Simulation summary

A C_O-Sr_Hf pair in m-hafnium(IV) oxide (charge -1, spin 1/2, on the O site with 3 Hf at a mean 2.08 Å, about C1 symmetry, nucleus: Sr with 6 O at 2.27 to 2.48 Å, part of the defect, 2.86 Å from the atom with the most spin) was studied in HSE06 (remark: the isotropic part lacks core polarization), where its principal HFCC A(⁸⁷Sr), smallest in magnitude equals 1.31 MHz, its ⁸⁷Sr principal hyperfine coupling constant of intermediate magnitude equals 1.85 MHz and its ⁸⁷Sr principal hyperfine coupling constant of largest magnitude equals 2.38 MHz.